| crystal | space group | case | method | remark | result |
|---|---|---|---|---|---|
| a 3-atom Pd cluster on θ-TaN(0001), with a full layer of NH in the places of the next N | - | unreacted with the surface | DFT-PBEsol | the same calculation in r2SCAN+rVV10 missed its lab check; an idealized termination; the flat form isn't level | energy of the non-flat (heaped or upright) geometry referenced to the flat-lying geometry -0.34 eV |
| Si | - | Se–H complex (Se(Si)–H(i)), charge 0, spin 1/2, about C3v symmetry, nucleus: H with 1 Si at 1.53 Å, part of the defect, 5.96 Å from the atom with the most spin | PBEsol on HSE06 geometries | the cell is far too small for this state | A_iso(¹H) 9.31 MHz; electron–nuclear dipolar coupling A_dip of ¹H (A∥ = A_iso + 2A_dip) 0.09 MHz; net unpaired spin inside the atomic Voronoi polyhedron 0.005 electrons |
| ZrAl3 | I4/mmm, no. 139 | unsupported 0.44-nm-thick nanosheet with (101) faces, made, D0_23 structure, 9-layer slab, both surfaces Al-terminated, cut plane 0.49 Å above the next Al layer, T = 300 K, current along [010] | RPBE on rescaled r2SCAN geometries | not checked against measurements; the relaxation wasn't fully converged; functionals differ widely on its moments | ballistic-limit G/W (chemical potential shift Δμ = -0.2 eV) 3.42 G₀/nm; ballistic-limit G/W (chemical potential shift Δμ = -0.1 eV) 3.10 G₀/nm; ballistic-limit G/W (chemical potential shift Δμ = +0.1 eV) 3.79 G₀/nm; ballistic-limit G/W (chemical potential shift Δμ = +0.2 eV) 4.40 G₀/nm |
| polar orthorhombic (Pca21) HfO2 with Sr on 3.12% of the cation sites and W on 3.12% of the cation sites | - | stress-free, one SQS (Hf30SrWO64), homogeneous switching, polar layers become spacers and spacers become polar | DFT (LDA) | not checked against measurements; the band's highest image may be no saddle; another path to the same state is lower | energy barrier for polarization reversal 110.6 meV per formula unit |
| Ta_Hf + V_S complex in suspended monolayer 1T-HfS2 | - | - | DFT-HSE06 | depends on the cell's size; not checked against measurements | formation energy when neutral (from bcc Ta, hcp Hf and α-S) 5.89 eV |
| MoP | P-6m2, no. 187 | boron trapped by the molybdenum vacancy | PBEsol on rescaled r2SCAN geometries | not checked against measurements | log10 of the vacancy concentration per host atom required to trap 50% of the B at 100 °C -11.2; log10 of the vacancy concentration per host atom required to trap 50% of the B at 400 °C -6.7; log10 of the vacancy concentration per host atom required to trap 50% of the B at 800 °C -4.6 |
| amorphous Ga-Zn-O with Ga:Zn = 1:5 | - | Zn atom (bonded to 4 O; 2.43 Å from the defect) at an O vacancy (charge 0; the missing O was bonded to 4 Zn; nearest metals Zn at 1.5 Å, Zn at 1.5 Å, Zn at 1.9 Å, Zn at 2.4 Å and Zn at 3.4 Å) | HSE06 on r2SCAN geometries | such values missed their lab check; a learned potential made the glass | ⁶⁷Zn quadrupolar coupling constant C_Q 33.5 MHz |
| chlorine-passivated Si0.5Ge0.5(100)-2×1 surface (one Cl on each dimer atom) | - | C atom (in C2H5; bonded to 3 H and C) of reacted ZnEt2 (split into C2H5ClZn (with Cl from the slab, on Cl) and C2H5 (on Ge)), surface coverage 0.82 nm⁻² | r2SCAN ΔSCF on r2SCAN+rVV10 geometries | not checked against measurements; one random arrangement of the alloy; other products may be lower | ΔBE(C 1s) relative to the C bonded to 3 H and C in gaseous diethylzinc -0.58 eV; initial-state part of the C 1s shift (relative to C bonded to 3 H and C in gaseous ZnEt2) 1.09 eV; relaxation (final-state) contribution to the C 1s core-level shift relative to C bonded to 3 H and C in gaseous Zn(C2H5)2 -1.67 eV |
| monoclinic HfO2(001) after fluorination, with 7.6 bridging F per nm² | - | recoil ejection of Hf from the surface, kick along the outward normal to the Hf atom, which has 4 Hf-O and 2 Hf-F bonds to the surface and lies 1.13 Å below the highest atom, 1.06 nm² cell at 0 K, one trajectory after a recoil of 17.35 eV, the departing fragment being the kicked atoms with any ligands that hung on them, less any that have broken away | r2SCAN molecular dynamics | may be off, as the trajectory didn't conserve energy well | retarding force on the leaving fragment at 13.72 fs 6.40 eV/Å; retarding force on the leaving fragment at 25.44 fs 5.28 eV/Å; retarding force on the leaving fragment at 41.09 fs 4.48 eV/Å; retarding force on the leaving fragment at 58.63 fs 4.98 eV/Å; retarding force on the leaving fragment at 76.63 fs 6.52 eV/Å; retarding force on the leaving fragment at 103.55 fs 5.04 eV/Å |
| atomic chlorine incorporated interstitially just below the Si-terminated (10-12) facet of NbSi2 | - | 1.0 Cl atoms/nm², lowest-energy site within 2.15 Å below the surface | BEEF-vdW on rescaled rev-vdW-DF2 geometries | the same calculation in rev-vdW-DF2 missed its lab check on pure metals; a host atom moved far off its site; metastable, as a structure with a displaced host atom lies over 1 eV lower | ΔE_abs(Cl) vs. HCl(g) − ½ H2(g) (< 0 exothermic) 5.64 eV |
| amorphous In-Ga-Zn oxide (In:Ga:Zn = 1:4:1) | - | H atom (neighbours Ga at 1.62 Å (which has 3 O), Ga at 1.79 Å (4 O); nearest O at 2.49 and 2.69 Å) at an O vacancy holding two H (charge 0; as two H on metals; the missing O was bonded to 3 Ga and 1 Zn; nearest metals Ga at 1.7 Å, Ga at 2.0 Å, Ga at 2.4 Å, Zn at 2.7 Å and Ga at 3.5 Å) | DFT-r2SCAN | such values missed their lab check, which had only other elements; a learned potential made the glass | quadrupolar coupling C_Q(²H) 0.087 MHz; ηQ 0.20 |
| α-Al2O3 | - | C–Cl complex (C(O)–Cl(O)), ground-state configuration in each charge state | DFT-r2SCAN | not checked against measurements | minimum principal component of the elastic dipole tensor, charge state +1, Fermi level at the valence band maximum (positive for expansion) 14.6 eV; intermediate principal value of the force dipole tensor (elastic dipole, positive for dilation of the crystal) in the +1 charge state, EF at the valence band top 25.0 eV; largest elastic dipole eigenvalue at charge +1, Fermi energy at the valence-band maximum (positive if the lattice expands) 39.0 eV |
| gaseous RuO2Br | - | name: bromodioxoruthenium | binary-encounter-Bethe (BEB) theory on G0W0 levels//ωB97X-D3(BJ) | not checked against measurements | total ionization cross section at an incident electron energy of 100 eV 11.5 Å²; total ionization cross section at an incident electron energy of 200 eV 9.47 Å²; total ionization cross section at an incident electron energy of 500 eV 5.76 Å²; total ionization cross section at an incident electron energy of 1000 eV 3.54 Å² |
| aqueous Si-H bond oxidation of SiH3-H by H2O2 (with NH3) | - | multi-step oxidation pathway, 3 extra explicit waters, 1 mol L⁻¹ pre-associated etchant | DLPNO-CCSD(T)/CBS//B3LYP-D4 plus ωB97M-V/SMD solvation | this method missed its lab check | relative Gibbs energy of the pre-reactive complex (25 °C, separated reactants as zero) 26.5 kJ mol⁻¹; first transition-state free energy referenced to the reactants at infinite separation (silicon–oxygen bond formation, 25 °C) 63.5 kJ mol⁻¹; Gibbs free energy of the intermediate (adduct) relative to the separated reactants at 25 °C 58.7 kJ mol⁻¹; Gibbs energy at 25 °C of the second activated complex (formation of H–O, scission of Si–H and O–O, transfer of hydrogen) taking the separated reactants as zero 105.8 kJ mol⁻¹; Gibbs free energy change from the separated reactants to the product complex at 25 °C -403.0 kJ mol⁻¹ |
| Al(N(CH3)2)(Cp)* → Al(Cp)* + N(CH3)2* on Al/Ir-terminated IrAl(110) | - | - | harmonic transition-state theory on rev-vdW-DF2 | this method missed its lab check on barriers; an adsorbate's ring lies on the surface, and has nearly left its metal; the barrier may be far too high, as the path may not begin at the reactant's lowest pose | log10(kf/s⁻¹) at 200 °C 0.6; log10(kf/s⁻¹) at 300 °C 2.8; log10(kf/s⁻¹) at 400 °C 4.5 |
| tetragonal (P42/nmc) HfO2 with Al on 12.5% of the cation sites and compensating vacancies on 3.12% of the O sites | - | clamped to the polar phase's (001) plane at +2% biaxial strain, in its own lowest orientation, one quasi-random Hf28Al4O62 cell | HSE06 on r2SCAN+rVV10 geometries | the same calculation in r2SCAN+rVV10 missed its lab check; a more distorted form of the stress-free polar phase is lower; the tetragonal cell is distorted, and is tetragonal only on average | total energy difference with respect to the Pca2_1 ferroelectric film -60.2 meV per formula unit |
| isolated Sb adatom on Ir(100) | - | - | DFT-PBEsol | not checked against measurements | Eb of the adatom relative to the free atom (negative = bound) -6.042 eV |
| α-cristobalite SiO2(101) with 4.9 single silanols per nm² | - | band of the O-H stretch of weakly hydrogen-bonded OH bonded to Si (the lower in wavenumber of 2 such; one mode per cell) at the reacting site before the step Sn-O-H* + HfCl4 → Sn-O-HfCl3* + HCl (earlier: SnCl4 binds at O-H and loses Cl as HCl, then H2O replaces the grafted group's Cl with OH, releasing HCl (three times)), 1.6 nm² cell | rev-vdW-DF2 | not checked against measurements | surface-normal component of the infrared intensity per cell 15 km/mol |
| cassiterite (SnO2) | - | Ga–vacancy complex (Ga(Sn)–V(O)), charge +2, spin 1/2, about Cs symmetry, nucleus: Ga with 5 O at 1.84 to 2.19 Å, part of the defect, 2.19 Å from the atom with the most spin | DFT-HSE06 | the isotropic part lacks core polarization | Fermi contact term for ⁶⁹Ga -28.9 MHz; Ga-69 dipolar hyperfine constant A_dip (A∥ = A_iso + 2A_dip) -1.07 MHz |
| diamond:Tl (Fd-3m host, 1.56% Tl occupancy of the C sites, 2.8×10²¹ dopants per cm³) | - | periodically repeated neutral dopants, lattice constants fixed at the undoped r2SCAN values, no SOC | TASK on r2SCAN geometries | not checked against measurements; the valence band edge is ill-defined | calculated average energy of the lowest majority-spin dopant band in the gap above the VB edge 0.27 eV; calculated bottom of the lowest majority-spin dopant-induced band in the gap, with respect to the VBM -0.01 eV; calculated upper band edge of the lowest majority-channel dopant band within the bandgap, referenced to the VBM 1.16 eV; occupancy of the lowest majority-spin impurity band in the band gap 100 %; fraction on Tl of the lowest majority-spin impurity band in the gap 27 %; percentage of the lowest majority-spin in-gap impurity band on the neighbors of Tl 38 % |
| diamond(100)-(2×1), with one H on each dimer atom, after adsorbing 1.0 O per nm² | - | removal of one surface atom as CH(g), periodic surface cell, 1.01 nm² in area | HSE06//r2SCAN+rVV10 | not checked against measurements; a rebuilt layer, which a real surface needn't reach; an upper bound | E_rem, lowest value among the sites found, any ligands sourced from the surface 8.48 eV |
| amorphous SiOₓ with x = 1.75 (modelled as Si40O70) | - | one HF molecule, at one cell's bottleneck, in a ring of 7 Si and 5 O atoms, centred 2 Å from the nearest atom of the undisturbed glass, closest contact H to O 1.42 Å | r2SCAN+rVV10 | the glass is a bond-switching model | jump length across the barrier 5.7 Å; largest shift in position of a glass atom from before to after the hop 0.1 Å; barrier height of that single hop above the higher of its two minima, at coarser numerical settings 0.72 eV; Em of that single hop from its lower-energy site (coarser settings) 0.79 eV |
| Mg-doped t-HfO2 (P42/nmc) with 3.12% cation substitution, 1.56% charge-compensating and 1.56% uncompensated O vacancies per O site | - | fully relaxed Hf31MgO62 supercell, one special quasi-random structure | r2SCAN+rVV10 | the tetragonal cell is distorted, and is tetragonal only on average | cell volume normalized per cation site 32.86 Å^3 |
| aqueous cleavage of the Si-Si bond of SiH2-SiH2 in the ring SiH2(SiH2)5 (a cluster model of amorphous silicon) by F⁻ | - | 3 added explicit waters, c(etchant) = 1 mol/L, along the associative path | r2SCAN-D4/SMD//B3LYP-D4 | this method missed its lab check; the change with temperature is unreliable | log10(k_Eyring/s⁻¹) per bond at 80 °C with 1 mol/L etchant -2.9 |
| AlGa7As8 | F-43m, no. 216 | Y-for-Al substitution, ordered alloy, elemental reference states for all atomic chemical potentials | DFT-HSE06 | a hybrid suits this metal reservoir poorly; not checked against measurements | formation energy for EF in the middle of the band gap 0.07 eV; stable charge state q at midgap EF 0.00 e; ΔEf(q = 0) with the Fermi energy at the VBM 0.07 eV |
| amorphous In-Zn-O with In:Zn = 2:1 | - | O atom (bonded to 3 In and 1 Zn; 3.75 Å from the defect) at interstitial H (charge -1; as a hydroxyl; nearest metals Zn at 2.2 Å, In at 2.3 Å, In at 2.4 Å, In at 2.6 Å and Zn at 2.7 Å) | HSE06 on r2SCAN geometries | such values missed their lab check; a learned potential made the glass; it may ionize in a larger cell; metals trap two of the electrons, and in HSE06 such forms are almost never as stable as charge +1; includes a lasting rearrangement of the glass | oxygen-17 quadrupolar coupling C_Q 2.15 MHz |
| missing In atom near the Al2O3/InP(001) interface, In-terminated on the InP side | - | 1.2 Å into the InP from interface 1, the upper cation-terminated (001) face of InP against Al2O3, at a site bonded to 2 O + 2 P, Fermi level at the VBM of InP, against tetragonal In | HISS | one site in one model; a hybrid's energy for a metal is a doubtful reference; not checked against measurements | defect formation energy in charge state -1 4.00 eV; defect formation energy in charge state -2 5.78 eV; defect formation energy in charge state -3 7.70 eV |
| rock-salt TaC | Fm-3m, no. 225 | vacancy-assisted diffusion of substitutional Au on Ta sites, path: the lowest for long-range travel | DFT-r2SCAN | a rival form or path lies close; not checked against measurements | activation volume for migration (positive when the barrier increases with pressure) 3.2 Å^3; minimum ∂Em/∂ε_biax over orientations, (001) plane, tensile strain positive -167 meV/%; maximum ∂Em/∂ε_biax over orientations, (001) plane, tensile strain positive -48 meV/%; minimum strain derivative of the migration barrier over orientations, uniaxial stress along [100] (tensile strain positive) -98 meV/%; largest (most positive) strain coefficient of the migration energy among orientations, under uniaxial tension along [100] 4 meV/% |
| Al7BN8 | Cm | interstitial Li, an ordered alloy | r2SCAN with HSE06 band edges | a lower state may be missing; the carriers may be the host's own | ZPL position for hole capture by a center of charge 0 3.87 eV; Franck–Condon shift for hole capture at charge 0 1.41 eV; average phonon energy ⟨ħω⟩ for hole trapping at a defect of charge 0 84 meV; classical NMP hole-capture barrier (initial charge state 0) 1.07 eV; PL FWHM (300 K, hole capture, initial charge 0) 0.84 eV |
| the reaction Ni(dmap)2(g) + 2 SiH4(g) → Ni(s) + 2 SiH3OCH(CH2N(CH3)2)(CH3)(g) + H2(g) | - | dmap: 1-dimethylamino-2-propoxide | rev-vdW-DF2 | this method missed its lab check, putting depositions too far uphill | E_elec(products) − E_elec(reactants) -2.16 eV; thermodynamic driving force as ΔG of reaction at 200 °C, each gas at 1 bar -2.36 eV; thermodynamic driving force as ΔG of reaction at 300 °C, each gas at 1 bar -2.41 eV; thermodynamic driving force as ΔG of reaction at 400 °C, each gas at 1 bar -2.46 eV |
| Si• with Ge, O and Si back bonds near the interface of HfO2/SiO2 on Si0.5Ge0.5(001) coherently strained to Si | - | 0.4 Å into the Si0.5Ge0.5 from interface 4, the lower (001) face of Si0.5Ge0.5 against SiO2, total charge 0, reaction: among the atoms of Si• + HF, a step that breaks Hf-F and forms Si-F | r2SCAN+rVV10 + transition-state theory with a kT/h prefactor | one path at one site in one model; a more direct path may be much lower; the reactants have a lower arrangement; not checked against measurements | log10(forward rate / 1 s⁻¹) at 125 °C -7.8; log10(forward rate / 1 s⁻¹) at 400 °C 0.9 |
| HCHO(ad) → CH2(ad) + O(ad) on Cp/Rh(111) (Cp precoverage 1.9 × 10¹⁴ cm⁻²) | - | slab area 1.57 × 10⁻¹⁴ cm² per cell | harmonic transition-state theory on rev-vdW-DF2 | this method missed its lab check on clean surfaces' barriers; any barrier to entering the layer is left out | common logarithm of the reaction probability per surface collision from the gas phase at 300 °C, layer blocking not included -3.8 |